First-principles data

RbSrSbCl6 [P312]
functional: r2SCAN+rVV10 shifted to the HSE06 gap
n_⊥c (λ = 589 nm): 1.86
n_c(589 nm): 1.83

Tl2Fe(CO3)2 [C2/m]
functional: r2SCAN+U+rVV10 shifted to the HSE06 gap
index of refraction at 589 nm for light polarized perpendicular to the ab-plane: 1.94
real part of the refractive index at 589 nm with the electric field 15° off the a axis: 2.21
refractive index at 589 nm for light polarized at 15° to b: 2.21

Ba2SrCaSe4 [P2/m, monoclinic]
functional: r2SCAN+rVV10 shifted to the HSE06 gap
refractive index along the b axis at 589 nm: 2.33
RI at 589 nm (along a): 2.33
index of refraction at 589 nm for light polarized perpendicular to the ab-plane: 2.35

Zr2OsPtSb2 [I-42d, tetragonal]
functional: r2SCAN shifted to the HSE06 gap
n_⊥c (λ = 589 nm): 4.99
n_c(589 nm): 4.93

Sr2ZnRhO5 [Cmc21, orthorhombic]
functional: r2SCAN shifted to the HSE06 gap
RI at 589 nm (along a): 0.36
refractive index along the b axis at 589 nm: 2.61
n_c(589 nm): 2.15

Ba3Sr4(BO3)3F5 [P63mc]
functional: r2SCAN shifted to the HSE06 gap
n_⊥c (λ = 589 nm): 1.68
n_c(589 nm): 1.70

C13H11ClO3S [P-1, triclinic]
functional: r2SCAN+rVV10 shifted to the HSE06 gap
real part of the refractive index at 589 nm with the electric field 49° off the a axis: 1.63
refractive index at 589 nm for light polarized at 40° to b: 1.86
refractive index n for 589 nm light polarised at 28° to the c axis: 1.93

Ca2Ag3AsO6 [C2/m, monoclinic]
functional: r2SCAN shifted to the HSE06 gap
index of refraction at 589 nm for light polarized perpendicular to the ab-plane: 2.18
RI at 589 nm (along a): 2.25
refractive index along the b axis at 589 nm: 2.25

CsRbY2Se4 [P-6m2]
functional: r2SCAN+rVV10 shifted to the HSE06 gap
n_⊥c (λ = 589 nm): 2.42
n_c(589 nm): 2.32

C16H32Co3N6O16S2 [P-1, triclinic]
functional: r2SCAN+rVV10 shifted to the HSE06 gap
refractive index at 589 nm for light polarized at 23° to b: 1.61
index of refraction at 589 nm approximately perpendicular to the bc-plane: 1.64
refractive index n for 589 nm light polarised at 6° to the c axis: 1.69

SrCa8As6 [R-3, rhombohedral]
functional: r2SCAN+rVV10 shifted to the HSE06 gap
n_⊥c (λ = 589 nm): 3.01
n_c(589 nm): 3.13

CaAtCl [C2/m, monoclinic]
functional: r2SCAN shifted to the HSE06 gap + SOC
real part of the refractive index at 589 nm with the electric field 15° off the a axis: 1.98
refractive index n for 589 nm light polarised at 36° to the c axis: 1.99
refractive index along the b axis at 589 nm: 2.02